r2SCAN meta-GGA gives Hf3 Rh5 in Pbam an average Bader volume of Hf of 12.3 Å3 and an average Bader volume of Rh of 18.4 Å3.
r2SCAN meta-GGA predicts that Cu2 Sr2 Zn15 in R-3m has an average Bader volume of Sr of 18.2 Å3, an average Bader volume of Cu of 15.0 Å3 and an average Bader volume of Zn of 16.1 Å3.
r2SCAN meta-GGA predicts that Ag1 Pt3 in Cmmm has an average Bader volume of Pt of 16.3 Å3 and an average Bader volume of Ag of 13.6 Å3.
r2SCAN+U+rVV10 gives Cl3 V1 in P-1 an average Bader volume of V of 9.3 Å3 and an average Bader volume of Cl of 27.7 Å3.